DFT results

HISS run on monoclinic ZrO2, nitrogen interstitial (N_i), net magnetization 0 μB (q = -1), 1 μB (q = -2) (remark: one charge is never the lowest (negative U)) finished: mass-weighted atomic displacement between the relaxed -1 and -2 charge states = 7.22 amu^½ Å, largest single-atom relaxation between charge states -1 and -2 = 1.24 angstrom
DD-r²SCAN run on α-Al2O3 (R-3c), silver interstitial (Ag_i), net magnetization 2 μB (q = +3), 1 μB (q = +2) (remark: the same atoms are lower as another defect) finished: mass-weighted atomic displacement between the relaxed +3 and +2 charge states = 1.37 amu^½ Å, largest single-atom relaxation between charge states +3 and +2 = 0.14 angstrom
DD-r²SCAN run on C (Fd-3m), Be on C's site next to a vacancy of C, net spin 0 μB at charge 0 and 1 μB at charge -1 finished: mass-weighted atomic displacement between the relaxed 0 and -1 charge states = 1.05 amu^½ Å, largest single-atom relaxation between charge states 0 and -1 = 0.33 angstrom
HISS run on α-quartz SiO2 (P3221), boron interstitial (B_i), overall spin moment 1 μB when the defect charge is +2, 0 μB when it is +1, metastable arrangement when it is +2 (remark: one charge is never the lowest (negative U)) finished: mass-weighted atomic displacement between the relaxed +2 and +1 charge states = 3.87 amu^½ Å, largest single-atom relaxation between charge states +2 and +1 = 0.32 angstrom